Sn/β-Si3N4(0001) (single adatom, clean surface) was studied in rev-vdW-DF2 (remark: the same calculation in r2SCAN+rVV10 missed its lab check on barriers; the surface is metastable, as it has a lower form), where its lowest hopping diffusion barrier equals 0.812 eV.

a Ni monomer on Rh(110) was studied in r2SCAN+rVV10 (remark: this method missed its lab check on barriers; the slab's magnetism may be an artefact), where its lowest hopping diffusion barrier equals 0.433 eV, its Ea for hopping along the second-fastest diffusion direction equals 1.350 eV and its exchange diffusion barrier with a surface atom equals 0.692 eV.